First-principles data

crystal & system & method & remark & E_seg(6→3), negative = favourable [eV] \\
\hline
Cl-passivated Si(110) & neutral S atom on Si's site, surface cell area 1.25 nm² & HSE06-D3(BJ)//r2SCAN+rVV10 & r2SCAN+rVV10 missed its lab check; includes a rearrangement of the surface; includes the strain of a crowded layer; its electronic state is in doubt; the dopant has lost some of that site's bonds & 0.01 \\